[r²SCAN] 2H-Ni₇La₂: NN Ni–Ni separation = 2.44 Å, shortest La–Ni bond length = 2.86 Å